Computed values

| compound | system | theory | remark | result |
|---|---|---|---|---|
| Pca2₁ ZrO2 with 6.25% Dy on cation sites, compensated by vacancies on 1.56% of O sites | zero stress, one Zr30Dy2O63 SQS supercell, coherent switching path through the t-phase | r2SCAN+rVV10 | - | average relative displacement of anions and cations on polarization reversal 0.529 Å; path-averaged effective charge of an anion -1.97 e |
| (2×1)-reconstructed Si(100) surface with each dimer atom capped by a single F | etch step Cl2(g) → Cl (on a further Si) + Cl (on a further Si), with the surface's Si-Si parted (the first reaction of Cl2 near the Si-Si back bond of (*Si)SiF3; once the site has reacted with 2 F2), 1.18 nm² supercell | HSE06-D3(BJ)//r2SCAN+rVV10 | r2SCAN+rVV10 missed its lab check on barriers; a lower path may exist; another bond may react more easily | intrinsic activation barrier (referenced to the adsorbed reactants) 0.63 eV; barrier height relative to the separated reactants 0.40 eV; backward barrier 4.02 eV; effective barrier (largest energy rise from an earlier to a later state along the pathway) 0.63 eV |
| a-In–Ga–Zn–O with cation ratio In:Ga:Zn = 1:2:1 | O atom (bonded to 3 Ga; 3.50 Å from the defect) at an O vacancy (charge +2; the missing O was bonded to 2 Ga and 1 Zn; nearest metals Zn at 2.2 Å, Ga at 2.3 Å, Ga at 2.6 Å, Zn at 3.3 Å and Zn at 3.5 Å) | r2SCAN meta-GGA | such values missed their lab check; a learned potential made the glass | nuclear quadrupole coupling constant C_Q of ¹⁷O 6.05 MHz; η_Q 0.13 |
| methyl-terminated amorphous SiO2 with residual OH (2.8 Si-CH3 and 1.4 OH per nm²), a model of SiOCH | reaction O-[C3H9Si]* + SiH2(NEt2)2 → O-SiH2(NEt2)* + [C3H9Si]NEt2 (SiH2(NEt2)2 = bis(diethylamino)silane) at a full inhibitor layer of (dimethylamino)trimethylsilane (bound by SiMe3(NMe2) + H* → SiC3H9* + C2H7N; 0.7 per nm²), 1.45 nm² surface unit cell | rev-vdW-DF2//r2SCAN+rVV10 | not checked against measurements; an unconfirmed saddle; one patch of a glass that a learned potential made; the slab may have a lower form | TS energy relative to separated reactants 1.12 eV; ΔE‡ (from the adsorbed state) 1.84 eV |
| gaseous MnCp | name: (cyclopentadienyl)manganese | binary-encounter-Bethe (BEB) theory on Hartree-Fock orbitals with an ωB97M-V threshold | not checked against measurements; Hartree-Fock's electronic state may differ from DFT's | total electron-impact ionization cross section at 50 eV 13.9 Å²; total electron-impact ionization cross section at 70 eV 14.4 Å²; total electron-impact ionization cross section at 100 eV 13.9 Å²; total electron-impact ionization cross section at 200 eV 11.1 Å²; total electron-impact ionization cross section at 500 eV 6.63 Å²; total electron-impact ionization cross section at 1000 eV 4.07 Å² |
| clean tungsten (110) surface | reaction Mo(cht)(CO)3 → C10H7MoO3* + H* (by C-H scission; Mo(cht)(CO)3 = tricarbonyl(cycloheptatriene)molybdenum) at a full inhibitor layer of acetic acid (bound by AcOH → C2H3O2* + ½ H2; 7.4 per nm²), in-plane cell area 1.48 nm², pressure of the gas 10 Pa | transition-state theory on r2SCAN+rVV10 | not checked against measurements; from a constrained structure, not a true saddle; the inhibitors move aside, over an unknown barrier; with estimated vibrations | log10(A / s⁻¹) for the reaction from the adsorbed state at 250 °C 9.4; log10 of the rate constant from the adsorbed state in s⁻¹ at 250 °C -57.0 |
| cubic rocksalt (B1) AlN with 33.3% scandium substitution on the cation sublattice | zero external stress, random alloy modelled by one Al32Sc16N48 SQS | r2SCAN+rVV10 | - | V per cation 18.68 Å^3 |
| fcc silver | Pd at a substitutional site (Pd_Ag) | r2SCAN meta-GGA | the same calculation in PBEsol missed its lab check | relaxation volume -3.1 Å^3; rate of change of formation energy with (111) in-plane biaxial tensile strain 22 meV/%; formation energy change per unit tensile strain under [100] uniaxial stress 3 meV/% |
| low-density a-InGaZnO4 (ρ = 4.75 g/cm³) | Ga atom (bonded to 4 O at 1.82 to 1.85 Å), defect-free quenched configuration #2 | r2SCAN meta-GGA | such values missed their lab check; a learned potential made the glass | ⁷¹Ga quadrupolar coupling constant C_Q 10.8 MHz; η_Q 0.55 |
| layered hexagonal (held flat) AlN with Yb on 33.3% of the cation sites | stress-free, one quasi-random Al32Yb16N48 cell | r2SCAN+rVV10 | the same calculation in HSE06 missed its lab check; 4f levels left out | calculated energy gap (counting any defect levels) 1.95 eV |
| co-substituted B_Al–O_N pair at the 180° (10-10) DW in wurtzite-phase AlN | IDB* zigzag inversion boundary, net charge +1 on the defect, crystal coordinates (0.333, 0.667, 0) and (-0.333, 0.333, 0) in the non-polar parent cell, defect density on the wall 1 per 93 Å², wall moving as a whole flat front | HSE06 on r2SCAN+rVV10 geometries | not checked against measurements; uncorrected for its images' field, which can attract the wall | overall activation energy for the domain wall to cross the defect, easier direction 3.525 eV; overall energy barrier for the domain wall to pass the defect, harder direction 3.655 eV |
| free-standing (111) slab of polar orthorhombic (Pca21) ZrO2 with 10 cation layers | polarization along c, 1 F⁻ adsorbed on the positive surface and 1 O replaced by F on the negative surface per 46 Å² cell | PBEsol on r2SCAN+rVV10 geometries | not checked against measurements | E_surf (mean of both faces, relative to the crystal and free HF and H2O at 0 K) 0.77 J/m2; energy above the monoclinic bulk (space group P21/c), with HF and H2O referenced to the free molecules at 0 K 162.8 meV per cation; bulk energy of the parent phase with respect to monoclinic P21/c bulk 52.3 meV per cation; E(modified film + released H2O) − E(bare film + consumed HF), per pair of charges added to the faces -3.788 eV; vacuum level step across the film (positive-polarization side minus negative-polarization side) 0.35 eV |
| O at a Σ = 7 (0001) twist boundary in hcp Ru | areal solute density 1/1.33 nm⁻² | RPBE | the same calculation in r2SCAN missed its lab check | solute binding energy at the most stable site relative to an interstitial site in bulk Ru, negative if bound -1.15 eV |
| bare (10-10)-oriented GaN substrate | etch step CH3Cl(g) → CH3 (on 1 N) + Cl (on 1 Ga) (CH3Cl breaking its C-Cl bond), 0.99 nm² supercell | HSE06-D3(BJ)//r2SCAN+rVV10 | - | calculated thin-slab energy gap before the reaction step, taking surface states into account 2.82 eV; highest occupied level of the slab relative to the vacuum level before reaction -6.32 eV; vacuum-referenced lowest unoccupied eigenvalue of the slab prior to the step -3.50 eV; calculated electronic gap of the thin slab model at the TS geometry, counting surface states 2.71 eV; calculated E_gap (thin slab, incl. surface states, products adsorbed) 2.62 eV |
| amorphous Ta2O5 with 4.7 OH per nm² | bis(ethylcyclopentadienyl)ruthenium adsorbed on a full inhibitor layer of acetic acid (bound by AcOH + OH* → C2H3O2* + H2O; 3.9 per nm²), less one molecule per cell,, 1.27 nm² cell, gas at 10 Pa | transition-state theory on ωB97M-V//r2SCAN+rVV10 | not checked against measurements; one patch of a glass that a learned potential made; the slab has a lower form; with estimated vibrations | log₁₀ of the equilibrium fractional surface coverage of the undissociated molecule at 250 °C, reactions excluded -0.3 |
| h-boron nitride | H interstitial (H_i), at the measured lattice, charge 0, spin 1/2, about C3v symmetry, nucleus: N with 3 B at 1.45 Å, 2.0 Å from the atom with the most spin | DD-PBE0 on HSE06 geometries | this charge is never the stable one | isotropic part of the nitrogen-14 hyperfine tensor 14.1 MHz; ¹⁴N anisotropic hyperfine constant b (A∥ = a + 2b) 4.72 MHz; ¹⁴N nuclear quadrupole coupling constant 0.23 MHz; spin density integrated over the atom's Voronoi cell 0.082 electrons |